Computed values

pristine (110) facet of W, ordered monolayer of the amine C8H19N (R-NH2 → RNH2*, R = octyl), coverage 4.04 molecules nm⁻², 2 per surface cell | rev-vdW-DF2 (remark: this kind of calculation missed its lab check; such changes were mostly too negative) | ΔWF upon coating -2.72 eV
unmodified HfO2(-111) in the monoclinic phase, ordered monolayer of the carboxylic acid C9H18O2 (R-COOH → RCOO* + H*, R = octyl, H* on a surface anion), coverage 2.29 molecules nm⁻², 1 per surface cell | optB88-vdW on rev-vdW-DF2 geometries (remark: this kind of calculation missed its lab check; such changes were mostly too negative) | work function shift ΔΦ on coating (vacuum-level step, excluding band bending) -1.33 eV